Calculated properties

According to DFT (PBEsol), CaBGeO (No. 129) has a mean atomic volume of 14 Å^3/atom.
At the PBEsol+D3 level, ordered Ga₀.₄Al₀.₆P₀.₆As₀.₄ (No. 160) (-0.75% biaxial strain parallel to (0001)) shows an electron effective mass of 0.35 m0.
According to DFT (PBEsol), Mg₆LuSc (No. 187) has a mean atomic volume of 23 Å^3/atom.
At the HSE06+D4 level, In₂GaPAs₂ (No. 8) (+2% biaxial strain parallel to (001)) (remark: doubtful: the step to a band edge, which was taken from another method's bands, may not hold here) shows a calculated E_g (direct) of 0.676 eV.